Q: What does BLYP give for KNb3O8 (Cmcm, orthorhombic) (remark: the highest of several in any direction)?
A: The longitudinal optical phonon frequency at the Γ point is 947 cm-1.

Task: estimate the GGA-PBE result for BiTeI (P3m1, trigonal) (remark: the highest of several in any direction).
Answer: longitudinal optical phonon frequency at the Γ point 147 cm-1

Q: What does BLYP give for rock-salt AgF (Fm-3m, cubic) (remark: the same as its TO mode, since it is a metal in this method)?
A: The longitudinal optical phonon frequency at the Γ point is 141 cm-1.
In experiments on AgF (Fm-3m), the zone-centre LO phonon is 9.6 THz (NaCl structure).

Task: estimate the LDA result for tetragonal Na3PS4 (remark: the highest of several in any direction).
Answer: longitudinal optical phonon frequency at the Γ point 556 cm-1

Q: What does revPBE+D3 give for rutile ZnF2 (remark: the highest of several in any direction)?
A: The longitudinal optical phonon frequency at the Γ point is 477 cm-1.

Task: estimate the HSEsol result for 2H-WSe2 (remark: the highest of several in any direction).
Answer: longitudinal optical phonon frequency at the Γ point 324 cm-1

Task: estimate the BLYP result for PtSe2 (P-3m1, trigonal) (remark: it relaxed far from the starting structure; the highest of several in any direction).
Answer: longitudinal optical phonon frequency at the Γ point 210 cm-1

Task: estimate the GGA-PBE result for Nd2Zr2O7 (Fd-3m) (remark: the highest of several).
Answer: longitudinal optical phonon frequency at the Γ point 639 cm-1

Task: estimate the LDA result for CdO (Fm-3m, cubic) (remark: the same as its TO mode, since it is a metal in this method).
Answer: longitudinal optical phonon frequency at the Γ point 269 cm-1
As measured, it has a zone-centre LO phonon of 65.5 meV.

Q: What does r2SCAN+rVV10 give for tetragonal BiOCl (P4/nmm) (remark: the highest of several in any direction)?
A: The longitudinal optical phonon frequency at the Γ point is 542 cm-1.

Task: estimate the LDA result for brucite (Mg(OH)2) (remark: the highest of several in any direction).
Answer: longitudinal optical phonon frequency at the Γ point 3677 cm-1

Task: estimate the HSE06+D3 result for orthorhombic NdGaO3 (remark: the highest of several in any direction).
Answer: longitudinal optical phonon frequency at the Γ point 679 cm-1

Task: estimate the GGA-PBE result for 3R-LaCuO2 (remark: the highest of several in any direction).
Answer: longitudinal optical phonon frequency at the Γ point 666 cm-1

Q: What does GGA-PBEsol give for MgAl2O4 spinel (remark: the highest of several)?
A: The longitudinal optical phonon frequency at the Γ point is 827 cm-1.

Q: What does BLYP give for xenotime TbPO4 (remark: the highest of several in any direction)?
A: The longitudinal optical phonon frequency at the Γ point is 1112 cm-1.

Task: estimate the r2SCAN+rVV10 result for geikielite (MgTiO3) (remark: the highest of several in any direction).
Answer: longitudinal optical phonon frequency at the Γ point 820 cm-1